According to DFT-r2SCAN, OsAsSe [P2_1/c, No. 14] has a G of 108 GPa and an elastic modulus of 264 GPa.
According to DFT-r2SCAN, YZr15Si16 [Cm, No. 8] has a G of 94 GPa and an elastic modulus of 233 GPa.
According to r²SCAN+rVV10, CsYZnTe3 [Cmcm, No. 63] has a G of 15 GPa and an elastic modulus of 36 GPa.
According to DFT-r2SCAN, Ca3La4O9 [Cc, No. 9] has a G of 48 GPa and an elastic modulus of 126 GPa.
According to DFT-r2SCAN, LiMgAlSe3 [Cc, No. 9] has a G of 18 GPa and an elastic modulus of 48 GPa.
According to r²SCAN+rVV10, RbCeTe2 [R-3m, No. 166] has a G of 16 GPa and an elastic modulus of 42 GPa.
At the r²SCAN+U level, In11VW12O48 [Cmmm, No. 65] shows a G of 93 GPa and an elastic modulus of 243 GPa.
At the DFT-r2SCAN level, MnGaAl [Amm2] shows a G of 66 GPa and an elastic modulus of 160 GPa.